## hcp Lu
optB86b-vdW results
m_spin(Lu): 0.00 μ_B